Q: What does r²SCAN+rVV10 give for the reaction Ru(EtCp)* + H2 → RuH* + EtCpH on amorphous Ta2O5 with 4.7 OH per nm², carrying the product of O-H* + Ru(EtCp)(NC4H4) → O-Ru(EtCp)* + pyrrole (1.27 nm² cell) (remark: one patch of a glass that a learned potential made; the slab has a lower form)?
A: The atoms-in-molecules (AIM) charge of the reacting Ru atom at the transition state is 0.83 e.

Q: What does r²SCAN+rVV10 give for the reaction Ru(cymene)(chd) → Ru(chd)* + cymene* (Ru(cymene)(chd) = (1,3-cyclohexadiene)(p-cymene)ruthenium) on bare Mo(110) (1.12 nm² cell) (remark: crowded by its periodic images)?
A: The atoms-in-molecules (AIM) charge of the reacting Ru atom at the transition state is -0.08 e.

Q: What does r²SCAN+rVV10 give for the reaction RuO4 → RuO3* + O* at a full inhibitor layer of butyltrihydroxysilane (bound by Si(nBu)(OH)3 → SiC4H11O3* + ½ H2; 5.4 per nm²), less one molecule per cell, on clean Cu(111) surface (simulation cell cross-section 1.48 nm²) (remark: the inhibitors move aside, over an unknown barrier; the reference layer relaxed to a lower form)?
A: The atoms-in-molecules (AIM) charge of the reacting Ru atom at the transition state is 1.70 e and the atoms-in-molecules (AIM) charge of the reacting O atom at the transition state is -1.12 e.

Q: What does r²SCAN+rVV10 give for the reaction Ru(tmm)(CO)3 → C7H5O3Ru* + H* (by C-H scission; Ru(tmm)(CO)3 = tricarbonyl(trimethylenemethane)ruthenium) at a full inhibitor layer of pinacolborane (bound by HBpin → BC6H12O2* + ½ H2; 2.5 per nm²) on clean Ru(0001) surface (simulation cell cross-section 1.57 nm²) (remark: the inhibitors move aside, over an unknown barrier)?
A: The atoms-in-molecules (AIM) charge of the reacting Ru atom at the transition state is 0.15 e, the atoms-in-molecules (AIM) charge of the reacting C atom at the transition state is -0.38 e and the atoms-in-molecules (AIM) charge of the reacting H atom at the transition state is -0.01 e.